DFT results

Formula; System; Functional; Remark; Result
CNH adsorbed on Ru(10-11); -; optB88-vdW//rev-vdW-DF2; the same calculation in rev-vdW-DF2 missed its lab check; E_f [CH4(g)/NH3(g)/H2(g) reference] 0.80 eV
cubic diamond (C); Pd on a lattice site, q = -1, S = 3/2, without phonon–carrier scattering, n_def = 1×10²⁰ cm⁻³; PBEsol (partly with r2SCAN force constants) + T-matrix and Boltzmann transport; "the same calculation in r2SCAN missed its lab check on dopants that give free carriers; leaves out scattering by the defect's spin or reorientation; from a small supercell, whose images affect the defect strongly"; "κ_lat(200 K) 685 W/(m K); κ_lat(400 K) 467 W/(m K); κ_lat(600 K) 411 W/(m K)"
Ir adatom on a pseudomorphic monolayer of Pt on Ir(111); -; RPBE; "not checked against measurements; functionals disagree on its spin; the added element's arrangement is assumed"; lowest hopping diffusion barrier 0.242 eV
amorphous In-Zn-O with In:Zn = 1:1; O atom (bonded to 1 In and 2 Zn at 1.90 to 2.08 Å), defect-free quenched configuration #4; r2SCAN; "such values missed their lab check; a learned potential made the glass"; "oxygen-17 quadrupolar coupling C_Q 4.20 MHz; electric-field-gradient (EFG) asymmetry η 0.50"